Simulation summary

Within RPBE on r2SCAN geometries, dissolved La in RhAl (Pm-3m) (rich limits set by the pure elements or spontaneous vacancies, ignoring other compounds) (remark: the same calculation in r2SCAN missed its lab check; may not be converged with the cell's size; this route is in doubt) is found to have an equilibrium activation energy of diffusion by Rh vacancies, from its most stable site (Rh-rich) of 8.23 eV and an equilibrium activation energy of diffusion by Rh vacancies, from its most stable site (Al-rich) of 3.47 eV.